Simulation summary

Q: What does rev-vdW-DF2 give for Ru(acac)2(CO)2 adsorbed on Al-terminated RuAl(100) (acac: acetylacetonate)?
A: The shortest bond from adsorbate Ru to surface Al is 2.95 Å, the shortest bond from adsorbate O to surface Al is 1.82 Å, the longest C-C bond length within the adsorbate is 1.51 Å, the longest C-O bond length within the adsorbate is 1.36 Å and the longest Ru-C bond length within the adsorbate is 2.30 Å.